Calculated properties

PBEsol run on RuNiGaAl (space group Pmmm) finished: density of states within about 0.4 eV of the Fermi level = 0.331 states/eV per atom
r2SCAN run on B2 IrAl (space group Pm-3m, No. 221), Pd_Al, 1 in 16 finished: lattice constant a = 3.000 Å, mean distance from the doped site to its 8 nearest neighbours = 2.666 Å, change in volume per atom = 0.681 %
HSEsol run on Ta4NbN5 (space group Cm), Hf substituting for Ta (site 3 of 4), 1 in 12 finished: density of states within about 0.4 eV of the Fermi level = 0.188 states/eV per atom
r2SCAN run on hexagonal La2PtAs2 (space group P63/mmc, No. 194), Sn_As (6-fold site), 1 in 12 finished: lattice constant a = 4.385 Å, lattice constant c = 15.46 Å, mean distance from the doped site to its 6 nearest neighbours = 3.216 Å, change in volume per atom = 1.140 %